Interstitial S at the 1/2⟨111⟩ edge dislocation in W [Im-3m] (Burgers vector 1/2⟨111⟩, line along ⟨112⟩, glide plane (110), one defect per 7.7 Å of line) was studied in GGA-PBEsol, where its separation between the most favourable binding site and the centre of the dislocation core equals 1.5 Å.